DFT results

| crystal | case | theory | remark | core-level C 1s binding-energy shift (relative to C bonded to 3 H and C in gaseous tBuCOOH) [eV] |
|---|---|---|---|---|
| amorphous SiO2 with a surface OH density of 4.1 nm⁻² | C atom (in a molecule with no bond to the surface; bonded to 3 H and C; one of 3 alike) of intact adsorbed tBuCOOH, coverage 0.69 × 10¹⁴ cm⁻² | HSE06 ΔSCF on r²SCAN+rVV10 geometries | not checked against measurements; one small patch, and a learned potential made the glass; the surface is metastable, as it has a lower form | -0.59 |